Simulation summary

Within ωB97X-D3(BJ), gaseous Rh(OMe)⁻ (doublet, anion of: methoxorhodium) (remark: a ground state's spin is unsure) is found to have a Rh–O distance of 2.017 angstrom.
the reaction RuCp(CO)* → Ru(CO)* + (Cp)* on Ru(0001) was studied in harmonic transition-state theory on optB88-vdW//rev-vdW-DF2 (remark: the same calculation in rev-vdW-DF2 missed its lab check on barriers; close to its periodic image, so may depend on the cell's size; DFT didn't follow the whole path), where its log10 of the rate constant of the forward reaction in s⁻¹ at 200 °C equals 4.9, its log10 of the rate constant of the forward reaction in s⁻¹ at 300 °C equals 6.2, its log10 of the rate constant of the forward reaction in s⁻¹ at 400 °C equals 7.1 and its log10 of the backward rate constant in site⁻¹ s⁻¹ at 300 °C and unit coverages equals 7.1.
An In atom (with a share of the trapped electrons; neighbours O at 2.18, 2.20, 2.22 and 2.25 Å; nearest metal In at 2.80 Å; 2.76 Å from the defect) at interstitial H (charge -1; as a hydroxyl; nearest metals Ga at 2.4 Å, In at 2.6 Å, In at 2.8 Å, Ga at 2.8 Å and In at 2.8 Å) in amorphous InGaZnO4 of low density (5.53 g/cm³) was studied in r2SCAN (remark: not checked against measurements; a learned potential made the glass; the structure isn't a minimum in HSE06; metals trap two of the electrons, and in HSE06 such forms are almost never as stable as charge +1; includes a lasting rearrangement of the glass; without the cell's charged background, about 0.2 eV higher per unit of positive charge; with the core hole its sign may differ), where its initial-state In 1s core-level shift (CLS) from the mean In binding energy in the defect-free film equals 0.52 eV and its In 1s BE shift (initial state only, same atom, defective minus pristine) equals 0.10 eV.
Ca2MgPd2 in Immm ((010) top surface, current along [100], single crystal with fully diffuse surfaces) was studied in r²SCAN + a Boltzmann size-effect model (remark: not checked against measurements; its bulk resistivity comes from a calculation that missed its lab check), where its line resistivity at 295 K (5 nm CD, aspect ratio 1) equals 23.9 uOhm cm, its line resistivity at 295 K (10 nm CD, aspect ratio 1) equals 15.0 uOhm cm and its line resistivity at 295 K (20 nm CD, aspect ratio 1) equals 10.4 uOhm cm.
The reaction [C4H9S]* + Hf(NEtMe)4 → NEtMe* + [C4H9S]Hf(NEtMe)3 (Hf(NEtMe)4 = tetrakis(ethylmethylamido)hafnium) at a full inhibitor layer of butanethiol (bound by BuSH + OH* → C4H9S* + H2O; 3.3 per nm²), less one molecule per cell, on amorphous HfO2 with 6.7 OH per nm² (1.19 nm² cell, gas at 10 Pa) was studied in transition-state theory on optB88-vdW//r²SCAN+rVV10 (remark: not checked against measurements; an unconfirmed saddle; one patch of a glass that a learned potential made; with estimated vibrations), where its lg(k/s⁻¹) for the reaction starting from the adsorbed state, 250 °C equals -3.7.
Within r²SCAN+rVV10, initially bare β-Si3N4(10-10), after adsorbing 0.8 HF per nm² (1.32 nm² cell) (remark: a rebuilt layer, which a real surface needn't reach; from a provisional projection) is found to have a mean H-N ICOHP for added H bonded to 1 N of -8.62 eV and a mean ICOBI per H–N bond, added H with 1 N neighbours of 0.81.
The band of the O-H stretch of OH bonded to Si (2 modes per cell) at the reacting site before the step O-H* + SiPh(OMe)3 → O-SiPh(OMe)2* + MeOH on amorphous SiO2 surface carrying 4.1 × 10¹⁴ OH/cm² (1.5 nm² supercell) was studied in PBEsol (remark: one small patch, and a learned potential made the glass), where its mean length of the bonds involved in the stretch equals 0.970 angstrom.
one oxygen atom introduced into the amorphous Ru72B28 structure (averaged over structural models) was studied in r2SCAN (remark: not checked against measurements; a learned potential made the glass), where its zero-point correction to the solution energy at the most stable site (from triplet O2 gas) equals 0.05 eV.
Substitutional Pt in diamond cubic silicon in No. 227 (charge +1, spin 1/2, about C3v symmetry, nucleus: Si with 3 Si at 2.35 to 2.38 Å and 1 Pt at 2.36 Å, 3.93 Å from the atom with the most spin, mean of 3 alike) was studied in r²SCAN on HSE06 geometries, where its atomic spin population (Voronoi partitioning) equals 0.045 electrons.
Within PBEsol on r²SCAN geometries, Pd substituting for Cu at the unstable stacking fault for 1/2[1-10] slip on (110) in copper in No. 225 (remark: not checked against measurements) is found to have a ΔE_seg (site adjacent to the fault plane, nearest position, negative = segregation favored) of 0.104 eV and an E_seg at the most stable site near the fault, negative for binding of 0.010 eV.
An O atom (neighbours Ga at 1.90 Å (which has 5 O), Ga at 1.96 Å (5 O), Zn at 2.03 Å (4 O), Zn at 2.12 Å (5 O); 2.67 Å from the defect) at interstitial H (charge 0; as H on metal; nearest metals Zn at 1.6 Å, Ga at 2.5 Å, Zn at 2.8 Å, Ga at 3.0 Å and In at 3.2 Å) in amorphous phase of In-Ga-Zn-O with 1:3:2 cation stoichiometry was studied in r2SCAN (remark: a learned potential made the glass; the structure isn't a minimum in HSE06; this form is never the stable one in HSE06), where its s-like net spin within the atom's PAW radius equals 0.004 electrons and its α minus β p-electron population in the atom's PAW sphere equals 0.085 electrons.
the aqueous cleavage of the Si-O bond of SiF3-OB(OH)2 (a cluster model of borosilicate glass) by acid hydrolysis with H3O⁺ (3 further explicit waters, etchant at 1 mol/L, associative path) was studied in r²SCAN-D4/SMD//B3LYP-D4 (remark: this method missed its lab check; the change with temperature is unreliable; a lower path may exist; probably too high, as the hydronium must stay beside the bond), where its log10 of the Eyring rate constant per bond (s⁻¹) at 80 °C and 1 M etchant equals 1.7 and its log10 of the Eyring rate constant per bond (s⁻¹) at 160 °C and 1 M etchant equals 2.0.
Within PBE0-D3(BJ)/SMD//B3LYP-D4, the aqueous cleavage of the In-N bond of In(OH)2(H2O)-NHIn(OH)2(H2O) (a cluster model of InN) by H3PO4 (3 further explicit waters, etchant at 1 mol/L, a path on which the metal first binds the new group) (remark: this method missed its lab check; the metal has fewer neighbors than in many solids, so may react far more easily than its film; the metal may hold too few waters; ωB97M-V's barriers on metals are below measured ones; forms with a further bridge, which can be much lower, were left out) is found to have an activation free energy at 25 °C (largest rise from the reactants or any earlier minimum) of 72.7 kJ/mol and a log10 of the Eyring rate constant per bond (s⁻¹) at 25 °C and 1 M etchant of 0.1.
Within PBEsol on rescaled r²SCAN geometries, the V_W–H complex in tungsten carbide in No. 187 (H in 1-fold C coordination) (remark: not checked against measurements) is found to have an interstitial H–vacancy binding energy without zero-point correction (positive = attractive) of 0.99 eV and a H–vacancy binding energy (relative to interstitial H, positive for attraction, with r2SCAN ZPE correction) of 1.02 eV.
the gas-phase reaction GeMe4 + HF → GeMe3F + CH4 was studied in ωB97M(2)//PBE0-D3(BJ), where its ΔH_rxn at 298 K equals -97.9 kJ/mol.
Within r²SCAN+rVV10 on rev-vdW-DF2 geometries, an ordered monolayer of the alcohol C18H38O (R-OH → RO* + ½ H2, R = octadecyl) on clean Mo(110) (remark: this kind of calculation missed its lab check) is found to have an energetically most favorable coverage on a per-molecule basis (out of 3.58, 4.09 and 4.77) of 3.58 molecules/nm².
anatase TiO2 with 3 Ga for Ti and 3 Ta for Ti in 8 formula units (one quasi-random cell, stress-free) was studied in r²SCAN+rVV10 (remark: this method missed its lab check; these methods wrongly put other TiO2 phases below rutile), where its relative phase energy E − E(rutile) equals 103.6 meV per formula unit.
C6H6(ads) on W(110) was studied in RPBE//rev-vdW-DF2 (remark: the same calculation in rev-vdW-DF2 missed its lab check on binding energies), where its harmonic Gibbs free energy of adsorption at 10 Pa and 200 °C equals 0.21 eV, its harmonic Gibbs free energy of adsorption at 10 Pa and 300 °C equals 0.47 eV and its harmonic Gibbs free energy of adsorption at 10 Pa and 400 °C equals 0.72 eV.
The reaction H(surface) + HF(g) → F(surface) + H2(g) on Si0.5Ge0.5(100)-(2×1) with one H per dimer atom, after F substitution of 1.6 H per nm² (surface unit cell of 1.23 nm²) was studied in (RPA+rSE)@PBEsol//r²SCAN+rVV10 (remark: r2SCAN+rVV10 missed its lab check on metals; one random arrangement of the alloy), where its mean differential reaction energy over the range from zero to this coverage equals -1.16 eV.
Within DD-RSH-CAM, a Rh substitutional on In in bixbyite indium oxide (8a site, CN = 6 (O), d_avg = 2.18 Å) (remark: a further charge may be stable) is found to have a lowest stable defect charge state of 0.00 e.
Mg-substituted wurtzite ZnO (16.7% cation-site substitution) (zero external stress, single Zn40Mg8O48 SQS cell, concerted ferroelectric switching via layered hexagonal geometry) was studied in PBEsol (remark: not checked against measurements), where its ΔEsw (switching barrier) equals 89.6 meV per formula unit and its total energy change on polarization reversal with the dopant configuration frozen equals -0.1 meV per formula unit.
The intrinsic-type stacking fault on the (111) plane of zinc sulfide in No. 216 (ε∥ = +2% (biaxial, in-plane, tension positive), repeat distance 52 Å) was studied in HSE06 on r²SCAN geometries (remark: not checked against measurements), where its theoretical band gap of the perfect crystal equals 3.122 eV.
A defect pair of a Ga-site vacancy and a F substitutional on O in β-gallium oxide (charge -1, spin 1/2, on the Ga site with 4 O at a mean 1.84 Å and the O site with 3 Ga at a mean 1.91 Å, about Cs symmetry, nucleus: F with 2 Ga at 1.95 to 1.96 Å, part of the defect, 6.31 Å from the atom with the most spin) was studied in PBEsol on HSE06 geometries (remark: in a test radical the isotropic part was over 25% off the all-electron value), where its isotropic part of the fluorine-19 hyperfine coupling equals 1.17 MHz and its b(¹⁹F) in A∥ = a + 2b equals -0.31 MHz.
the gas-phase dissociative electron attachment e⁻ + SiH2(NsBu2) → SiH2⁻ + NsBu2 was studied in PBE0-D3(BJ)//ωB97X-D3(BJ) (remark: not checked against measurements), where its Eth (thermochemical, 0 K) equals 1.74 eV.
loss of one H atom from adsorbed H2O to the surface, forming OH* and H*, on Al-terminated Al3Ti(110) was studied in RPBE//rev-vdW-DF2 (remark: not checked against measurements), where its reaction energy at infinite separation of the adsorbed species equals -0.69 eV.